Calculated properties

compound	system	theory	remark	overall reaction energy, normalized per atom removed [eV]
fluorinated wurtzite ZnO(10-10) with 11.9 F/nm²	reaction Zn* + 2 F* + CO(g) → Zn vacancy + ZnF2(CO)(g) at a top Zn atom (originally bonded to 4 F and 1 O), simulation cell with a 1.34 nm² cross-section parallel to the surface	ωB97M-V//r2SCAN+rVV10	not checked against measurements; the surface is metastable, as it has a lower form	2.46